Calculated properties

According to DFT (PBEsol), the band of the N-C stretch of CH2 bonded to C and N (mixed with the rock of CH3 bonded to C; C-C stretch of CH3 bonded to C; the lower in wavenumber of 2 such; one mode per cell) at the reacting site after the step Si-H* + Hf(NEtMe)4 → Si-Hf(NEtMe)3* + HNEtMe on Si(100)-(2×1)-H phase with all dimers doubly occupied as H–Si–Si–H (computational cell 1.2 nm² in area) (remark: the product may have lower forms) has an ω_harm of 862 1/cm.